Computed values

β-oxygen (O) by HSE06+D3(BJ) -> calculated band gap 4.3 eV